First-principles data

r2SCAN+U gives CaMoSbO6 in C2/c a mean force-constant self-term for Ca of 94 N/m, a mean force-constant self-term for Mo of 522 N/m, a mean force-constant self-term for Sb of 578 N/m and a mean force-constant self-term for O of 220 N/m.